| Compound | Symmetry | System | Functional | Remark | Result | observed |
|---|---|---|---|---|---|---|
| (010)-oriented AgZnGaSe3 surface | #8 | - | DFT-r2SCAN | - | ionization potential 5.82 eV | - |
| ZrO2 | #29 | Sb substitutional on Zr | the study of a defect (r2SCAN, along one configuration coordinate) | - | width of the defect's emission band at half its height, at 300 K 0.63 eV; defect's Huang-Rhys factor 15.1 | - |
| PrIrCl | #164 | - | r2SCAN+rVV10 | - | exfoliation energy 15.58 meV/Å² | - |
| Ba3MoN4 | #61 | face: (1 0 2) | r2SCAN, with faces that a learned potential relaxed and DFT didn't | - | formation energy of a 5 nm particle, from slabs that a learned potential relaxed and DFT didn't -0.942 eV per atom | - |
| MnGe2 | #140 | isolated Ni solute atom | DFT-r2SCAN | - | heat of solution of Ni -0.64 eV; heat of solution of Ni at saturation 0.05 eV; change of volume by one atom of Ni 2.1 Å³ | - |
| Ga11O15N | #1 | - | DFT-HSE06 | - | calculated band gap with spin-orbit coupling 3.49 eV | - |
| Rh5Ga2Si | #55 | - | DFT-r2SCAN | - | density 10.51 g/cm³; energy above competing phases -33 meV/atom; cohesive energy 5.35 eV/atom; states at Fermi level 0.42 per eV per atom | - |
| (111)-oriented Y2FeCrO6 surface | #14 | - | r2SCAN+U | - | adsorption energy of H on an anion -1.25 eV | - |
| Cs6MgO4 | #186 | - | DFT-HSE06 | - | calculated least direct gap 2.80 eV | - |
| Sc2CuAl | #123 | - | r2SCAN+rVV10 | - | density 4.14 g/cm³; cohesive energy 4.45 eV/atom; states at Fermi level 0.623 per eV per atom | - |
| K2GeSe3 | P-1 | - | DFT-HSE06 | - | calculated band gap 2.66 eV | - |
| MgFeGaO4 | Imma | neutral O vacancy, O-rich | r2SCAN+U | - | defect formation energy 5.09 eV | - |
| Cd2TeO5 | #14 | - | DFT-r2SCAN | - | density 6.99 g/cm³; energy above competing phases 13 meV/atom; cohesive energy 3.58 eV/atom | - |
| Fe4(P4O13)(PO4)(P2O7) | P-1 | - | r2SCAN+U | the magnetic order is undecided | net moment 0.14 μB per atom | - |
| L12 ZrIr3 | - | - | DFT-r2SCAN | - | energy of formation -0.80 eV per atom | - |
| Mg2Si | #225 | - | DFT-r2SCAN | - | energy of formation -0.20 eV per atom | formation enthalpy = -63.59 kJ/mol (cubic) |
| MnFePd6 | #123 | - | DFT-r2SCAN | - | density 10.66 g/cm³; energy above competing phases 0 meV/atom; cohesive energy 4.33 eV/atom; states at Fermi level 0.65 per eV per atom | - |
| Sc5AsTe5 | #12 | - | r2SCAN+rVV10 | - | shear modulus 41 GPa; Young's modulus 100 GPa | - |
| La3AlO6 | Cmc21 | - | DFT-HSE06 | - | calculated least direct gap 5.87 eV | - |
| MgSeO4 | Cmcm | no spin | DFT-r2SCAN | - | calculated band gap 4.03 eV | - |
| Sr2Pt4SiAs2 | #119 | - | DFT-r2SCAN | - | net moment 0.00 μB per atom | - |
| CaGeN | #129 | - | DFT-HSE06 | - | volume 15.8 Å³ per atom | - |
| CrPt11Ge24 | #10 | - | DFT-r2SCAN | - | energy of formation -0.28 eV per atom | - |
| (100)-oriented Ag2CdGeTe2Se2 surface | #5 | - | DFT-r2SCAN | on (100), next to Ag and Se | barrier to splitting gaseous H2 in r2SCAN 1.637 eV; energy of H2's fragments side by side in r2SCAN 1.49 eV; transition-state energy for splitting H2 in r2SCAN 1.64 eV | - |
| NdMn2 | #40 | - | DFT-r2SCAN | - | density 6.58 g/cm³; energy above competing phases 26 meV/atom; states at Fermi level 0.64 per eV per atom | - |
| orthorhombic ZnSnN2 | Pna21 | - | r2SCAN+rVV10 | - | shear modulus 69 GPa; Young's modulus 181 GPa | - |
| NbGe | #225 | ISPIN = 1 | DFT-r2SCAN | - | energy of formation -0.15 eV per atom | - |
| (01-11)-oriented Ba3Sc2WO9 surface | #164 | on: cation | DFT-r2SCAN | with the H2O split | adsorption energy of H2O on a metal or metalloid ion -1.56 eV; adsorption energy of H2O on a metal or metalloid ion less that of NH3 -0.52 eV | - |
| 3R-Ta2CS2 | - | - | r2SCAN+D4 | - | exfoliation energy 18.91 meV/Å² | - |
| galena (PbS) | #225 | - | DFT-r2SCAN | - | net moment 0.00 μB per atom | - |
| (010)-oriented CeHfO4 surface | #15 | - | DFT-r2SCAN | on (010), O next to Ce and Hf, H to O | energy of H2O's fragments side by side in the try's functional -0.77 eV | - |
| OsSbTe | #14 | - | r2SCAN+rVV10 | - | bulk modulus 132 GPa | - |